First-principles data

## KCd$_2$InSe$_4$ (I$\bar{4}$2m, tetragonal)
HSE06 results
remark: doubtful: it relaxed to a cell whose proportions differ from the given one's by over 8%; without LO-TO splitting
highest zone-center phonon: 214 cm-1

## potassium sodium niobate (KNaNb$_2$O$_6$) (Pm, monoclinic)
r2SCAN results
remark: without LO-TO splitting
highest zone-center phonon: 862 cm-1

## Ga$_4$BAs$_3$Sb$_2$ (Cm, monoclinic)
PBEsol results
remark: without LO-TO splitting
highest zone-center phonon: 581 cm-1

## Nb$_3$Mn$_2$Fe (P4/mmm, tetragonal)
PBEsol results
remark: without LO-TO splitting
highest zone-center phonon: 267 cm-1

## PtNi (R$\bar{3}$m, rhombohedral), -1% biaxial strain in the (11-20) plane
SevenNet-l3i5 (machine-learned potential) results
remark: without LO-TO splitting
highest zone-center phonon: 278 cm-1

## NiAlPSe (R3m)
LDA results
remark: without LO-TO splitting
highest zone-center phonon: 452 cm-1

## TiGe (P2$_1$3, cubic)
PBEsol results
remark: without LO-TO splitting
highest zone-center phonon: 300 cm-1

## VMo$_2$TaS$_8$ (Pmm2, orthorhombic), +1.5% shear strain between [010] and [100]
rVV10 results
remark: without LO-TO splitting
highest zone-center phonon: 403 cm-1

## SnPtTe$_4$ (Imma, orthorhombic)
PET-MAD-S 1.6 (machine-learned potential) results
remark: without LO-TO splitting
highest zone-center phonon: 171 cm-1

## AlZrZnSn (Pmmm)
PBEsol results
remark: without LO-TO splitting
highest zone-center phonon: 303 cm-1

## sodium ozonide (NaO$_3$) (P2$_1$, monoclinic)
r2SCAN results
remark: without LO-TO splitting
highest zone-center phonon: 1083 cm-1

## calcium pyrovanadate (Ca$_2$V$_2$O$_7$) (C2/m, monoclinic)
r2SCAN+D3(BJ) results
remark: without LO-TO splitting
highest zone-center phonon: 939 cm-1

## Al4AsSb3 (P3m1)
LDA results
remark: without LO-TO splitting
highest zone-center phonon: 360 cm-1

## Ba$_2$AuAs (Fm$\bar{3}$m, cubic)
PBEsol results
remark: without LO-TO splitting
highest zone-center phonon: 107 cm-1

## Mg2LaHgP3 (P63/mmc)
r2SCAN results
remark: without LO-TO splitting
highest zone-center phonon: 375 cm-1

## Y$_3$InN (Pm$\bar{3}$m, cubic), +1.5% biaxial strain in the (001) plane
r2SCAN results
remark: without LO-TO splitting
highest zone-center phonon: 416 cm-1

## HOF (P212121), at 4 GPa
rVV10 results
remark: without LO-TO splitting
highest zone-center phonon: 3217 cm-1

## In$_3$GaPAs$_3$ (R3m, rhombohedral)
GFN1-xTB (tight binding) results
remark: without LO-TO splitting
highest zone-center phonon: 321 cm-1

## Ga$_2$Al$_2$B$_3$P$_7$ (I$\bar{4}$m2, tetragonal)
PBEsol results
remark: without LO-TO splitting
highest zone-center phonon: 667 cm-1

## Cu$_2$GeS$_2$Te (Imm2, orthorhombic), +1% uniaxial strain along [010]
SevenNet-l3i5 (machine-learned potential) results
remark: without LO-TO splitting
highest zone-center phonon: 316 cm-1

## V$_2$Te (P4/nmm, tetragonal)
r2SCAN+D3(BJ) results
remark: without LO-TO splitting
highest zone-center phonon: 314 cm-1

## WRuRhPt (Pmmm, orthorhombic)
PET-OMat-S (machine-learned potential) results
remark: without LO-TO splitting
highest zone-center phonon: 203 cm-1

## VSn$_2$S$_5$Se (P3m1, trigonal), on the lattice of ZrSn2S5Se
rVV10 results
remark: without LO-TO splitting
highest zone-center phonon: 326 cm-1

## Pd$_3$O$_8$ (R$\bar{3}$, rhombohedral)
r2SCAN results
remark: without LO-TO splitting
highest zone-center phonon: 904 cm-1

## Ga$_4$TeS$_3$ (P3m1, trigonal), -1.5% biaxial strain in the (0001) plane
rVV10 results
remark: without LO-TO splitting
highest zone-center phonon: 326 cm-1

## Ca$_2$AuAg (P4/mmm, tetragonal)
PBEsol results
remark: without LO-TO splitting
highest zone-center phonon: 200 cm-1

## CaMgZn (I4mm, tetragonal)
PBEsol results
remark: without LO-TO splitting
highest zone-center phonon: 221 cm-1

## WMo$_2$S$_5$Se (P3m1, trigonal)
r2SCAN+D3(BJ) results
remark: without LO-TO splitting
highest zone-center phonon: 471 cm-1

## MgZnSSe (P6$_3$mc, hexagonal), at 4 GPa
PBEsol results
remark: without LO-TO splitting
highest zone-center phonon: 385 cm-1

## Zr2Se (P63/mmc)
r2SCAN results
remark: without LO-TO splitting
highest zone-center phonon: 243 cm-1

## Ru4RhPt (P-6m2)
PBEsol results
remark: without LO-TO splitting
highest zone-center phonon: 277 cm-1

## V$_8$Rh (I4/mmm, tetragonal), +1.2% uniaxial strain along [001]
PBEsol results
remark: without LO-TO splitting
highest zone-center phonon: 329 cm-1